Calculated properties

formula  space group  system  functional  result
rhombohedral Si2Te3  R-3m, no. 166  -  rVV10  DOS within ~0.2 eV of E_F 0.526 states/eV per atom
tetragonal TiAg2  P4/nmm, no. 129  -  PBEsol+SOC  DOS within ~0.2 eV of E_F 0.551 states/eV per atom
cubic LuB6  Pm-3m, no. 221  -  rev-vdW-DF2  DOS within ~0.2 eV of E_F 0.118 states/eV per atom
hexagonal Nb4Al3  P6/mmm, no. 191  -  HSE06  DOS within ~0.2 eV of E_F 0.620 states/eV per atom
FeSi-type PtAl  -  under uniaxial strain of +1.2% in the [111] direction  r2SCAN-L  DOS within ~0.2 eV of E_F 0.222 states/eV per atom; energy relative to the unstrained structure 1.228 meV per atom; tension-positive uniaxial stress 2.296 GPa
monoclinic Pb2TeSe4S2  C2, no. 5  -  r2SCAN  DOS within ~0.2 eV of E_F 0.435 states/eV per atom
trigonal TiAgAl3  P3m1, no. 156  -  optB88-vdW  DOS within ~0.2 eV of E_F 0.643 states/eV per atom
Hf2SiC  P63/mmc  -  BEEF-vdW  DOS within ~0.2 eV of E_F 0.335 states/eV per atom
hexagonal BaMgCu  P-6m2, no. 187  -  LDA  DOS within ~0.2 eV of E_F 0.646 states/eV per atom; mean Fermi velocity ⟨v_F⟩ 5.151 10⁵ m/s
ScZnGa5  P4/mmm  -  WC  DOS within ~0.2 eV of E_F 0.337 states/eV per atom
TiNbRu3Ga  Amm2  +3% uniaxial strain along [001]  WC  DOS within ~0.2 eV of E_F 0.204 states/eV per atom
orthorhombic Ti2TaCN2  Imm2, no. 44  -  AM05  DOS within ~0.2 eV of E_F 0.372 states/eV per atom